MgIn$_{3}$ [Pm-3m] by LDA (remark: without LO-TO splitting) -> highest zone-center phonon 168 cm⁻¹